First-principles data

We ran DFT (PBEsol) on triclinic Mg₂PbGePAs₃ (space group P1, no. 1) (remark: without LO-TO splitting) and found that its highest optical phonon frequency at Γ is 353 cm⁻¹. When orthorhombic ordered In₀.₅Ga₀.₅P₀.₅Sb₀.₅ (space group Pmm2, no. 25) (under uniaxial strain of +3% in the [100] direction) is calculated with SCAN0, the calculated electronic band gap is 1.44 eV. When ScAl3N4 (space group P3m1) (-1% biaxial strain in the (0001) plane) is calculated with r2SCAN meta-GGA, the strain energy is 2.846 meV per atom and the avg. in-plane stress (+ = tension) is -3.885 GPa. We ran r2SCAN meta-GGA on NaHf2N3 (space group P-3m1) (-0.5% biaxial strain in the (0001) plane) (remark: without LO-TO splitting) and found that its highest optical phonon frequency at Γ is 657 cm⁻¹. When trigonal SnZr₂S₃Se₃ (space group P3m1, no. 156) is calculated with MACE-MPA-0+D3(BJ) (machine-learned potential), the B0 is 40 GPa. When rhombohedral CdTi₂C (space group R3m, no. 160) is calculated with r2SCAN+SOC, the cell volume per atom is 14.9 Å3/atom. We ran r2SCAN+rVV10 on rhombohedral BaSb₂Te₄ (space group R-3m, no. 166) and found that its direction-averaged hole mass mh (harmonic mean) is 0.246 m_e. We ran DFT (PBEsol) on tetragonal NaTbO₂ (space group I4₁/amd, no. 141) (+1% (001) biaxial strain) (remark: without LO-TO splitting) and found that its highest optical phonon frequency at Γ is 397 cm⁻¹. We ran v2-sregTM on tetragonal PbSi₄C₅ (space group I-4, no. 82) and found that its me* is 0.35 m_e. When rhombohedral CaHgAsCl (space group R-3m, no. 166) is calculated with B3LYP, the calculated direct band gap is 0.860 eV. When La5In (space group P4/mmm) is calculated with DFT (PBEsol), the cell volume per atom is 32.5 Å3/atom. When K2CuI (space group Cmcm) is calculated with r2SCAN meta-GGA (remark: without LO-TO splitting), the highest optical phonon frequency at Γ is 212 cm⁻¹. When cubic Pb₂AlNbO₆ (space group Fm-3m, no. 225) is calculated with r2SCAN meta-GGA, the direction-averaged hole mass mh (harmonic mean) is 0.454 m_e. When cubic VRu₂Cd (space group Fm-3m, no. 225) (at a pressure of 10 GPa) is calculated with r2SCAN meta-GGA, the average DOS within approximately ±0.2 eV of the Fermi level is 1.006 states/eV per atom and the avg. Fermi velocity vF is 2.898 10⁵ m/s. We ran PET-MAD-S 1.6 (machine-learned potential) on orthorhombic La₂Zr₂BiPb (space group Imma, no. 74) and found that its cell volume per atom is 29.5 Å3/atom. When tetragonal Nb₃TiRh₂ (space group P4mm, no. 99) is calculated with PET-OMat-S (machine-learned potential), the E_form is -0.31 eV/atom.